Simulation summary

ZnCdTe₂ (space group I4̄2d) | strained cells' stresses (r²SCAN) | longitudinal elastic constant supplied to AMSET: 70 GPa